Calculated properties

r2SCAN+rVV10 predicts that a top Al atom (originally bonded to 3 F and 3 O) carrying 2 CO on fluorinated α-Al2O3(0001), with 10.2 F per nm² (in a rebuilt form of the surface, 1.37 nm² cell) (remark: a state may be metastable; the starting site has a lower form; the surface has many rebuilt forms, and lower ones may exist) has an atoms-in-molecules (AIM) Bader charge of Al of 2.59 e, a combined Bader charge of the ligands of 0.00 e, a Δz(Al), outward positive of -0.08 Å, a shortest bond distance from the Al atom to the surface of 1.75 Å and a number of unbroken bonds between the Al atom and the surface of 4.